Calculated properties

DFT-r2SCAN run on B2 CuPd in No. 221 (remark: doubtful: the cell and its end members may not have kept one structure) finished: mixing energy relative to Pd and Cu in the Fm-3m structure = -134.9 meV/atom
PET-OMat-S (machine-learned potential) run on Cu3Au-type Cu3Pd finished: mixing energy relative to Pd and Cu in the Fm-3m structure = -106.7 meV/atom